Simulation summary

* the reaction CpH* → (Cp)* + H* on Si-terminated HfSi(210) (axes b < c < a): optB88-vdW//rev-vdW-DF2 (remark: the same calculation in rev-vdW-DF2 missed its lab check; the saddle is mainly another motion than the bond's breaking) barrier height from the adsorbed reactant to the transition state 0.36 eV, TS energy vs. gas-phase reactant -0.76 eV
* reaction Rh(acac)(cod)* → Rh(cyclo[CCH2CH2CHCHCH2CH2CH])(acac)* + H* on Rh(211) precovered with 5.6 Al per nm², 1.78 nm² cell, acac: acetylacetonate, cod: 1,5-cyclooctadiene: RPBE//rev-vdW-DF2 (remark: it may split as it lands) barrier height from the adsorbed reactant to the transition state 0.52 eV
* surface reaction CH3CHCH2_ads → CH2CHCH2_ads + H_ads on single-crystal Ir(100): RPBE//rev-vdW-DF2 barrier height from the adsorbed reactant to the transition state 0.47 eV, TS energy vs. gas-phase reactant -0.22 eV
* reaction Ru(CH2CHCHCH2)(PhEt)* → Ru(cyclo[C(CH2CH2)CHCHCHCHCH])(CH2CHCHCH2)* + H* on Ru(10-15) precovered with 5.9 O per nm², 1.69 nm² cell, PhEt: ethylbenzene: RPBE//rev-vdW-DF2 (remark: the layer rearranges into a higher form than its reference, and a lower one may exist; the search may have missed a lower arrangement of the layer) barrier height from the adsorbed reactant to the transition state 1.09 eV, TS energy vs. gas-phase reactant 1.04 eV
* reaction Mo(N(CH3)2)2* → Mo(N(CH3)2)* + N(CH3)2* on Mo/Si-terminated tetragonal MoSi2(110): RPBE//rev-vdW-DF2 barrier height from the adsorbed reactant to the transition state 1.50 eV
* the reaction SiICH2CHCH2* → SiCH2CHCH2* + I* on Ni/Si-terminated NiSi(010) (axes b < a < c): RPBE//rev-vdW-DF2 barrier height from the adsorbed reactant to the transition state 0.20 eV
* reaction H2* → 2 H* on Si-terminated Mo3Si(110) precovered with 8.9 Si per nm², 1.35 nm² surface supercell: RPBE//rev-vdW-DF2 (remark: DFT didn't follow the whole path) barrier height from the adsorbed reactant to the transition state 0.52 eV, E_a,rev (from separately adsorbed products) 1.22 eV, TS energy vs. gas-phase reactant 0.54 eV
* the reaction SiH3Cl* → SiH2Cl* + H* on Co/Si-terminated CoSi(100) precovered with 2.6 acac per nm², 1.56 nm² cell, acac: acetylacetonate: r2SCAN+rVV10//rev-vdW-DF2 (remark: the same calculation in rev-vdW-DF2 missed its lab check on clean surfaces' barriers; the barrier may be too high, as the path starts above the reactants' lowest state; the slab's lower magnetic state isn't used) barrier height from the adsorbed reactant to the transition state 0.39 eV, E_a,rev (from separately adsorbed products) 0.92 eV, TS energy vs. gas-phase reactant -0.32 eV
* the reaction Mo((CH3)3CN)2Cl2* → Mo(CH3C(CH2)(CH3)N)((CH3)3CN)Cl2* + H* on Mo(110) precovered with 11.4 O per nm², 1.75 nm² cell: optB88-vdW//rev-vdW-DF2 (remark: the same calculation in rev-vdW-DF2 missed its lab check on clean surfaces' barriers; the layer rearranges into a higher form than its reference, and a lower one may exist; it may split as it lands; the layer has a lower arrangement that the search missed; the barrier may be too high, as the path starts above the reactants' lowest state) barrier height from the adsorbed reactant to the transition state 1.57 eV
* the reaction Ti(CH3)2Cp2* → Ti(CH2)(CH3)Cp2* + H* on Si-terminated C54-TiSi2(111) precovered with 3.9 N(CH3)2 per nm², 1.82 nm² cell: r2SCAN+rVV10//rev-vdW-DF2 (remark: the same calculation in rev-vdW-DF2 missed its lab check on clean surfaces' barriers; the barrier may be too high, as the path starts above the reactants' lowest state; the layer rearranges into a higher form than its reference, and a lower one may exist; the search may have missed a lower arrangement of the layer; only an estimate, as no saddle converged) barrier height from the adsorbed reactant to the transition state 2.14 eV, TS energy vs. gas-phase reactant 1.53 eV, transition-state energy relative to that on the clean surface, both referenced to the gas phase 1.76 eV
* the reaction CH3N* → CH2N* + H* on Al-terminated NiAl(100): RPBE//rev-vdW-DF2 barrier height from the adsorbed reactant to the transition state 0.45 eV
* surface reaction Ta(CH3)2Cl2* → Ta(CH3)Cl2* + CH3* on the N termination of ε-phase TaN(10-11): optB88-vdW//rev-vdW-DF2 (remark: the same calculation in rev-vdW-DF2 missed its lab check; an earlier saddle may be higher) barrier height from the adsorbed reactant to the transition state 0.25 eV